Calculated properties

- Σ7 (321)[-111] symmetric tilt grain boundary in fluorite NiSi2: r²SCAN min. Ni-Ni interatomic distance, d$_{min}$ 2.64 Å, shortest nickel-silicon distance 2.23 Å, min. Si-Si interatomic distance, d$_{min}$ 2.48 Å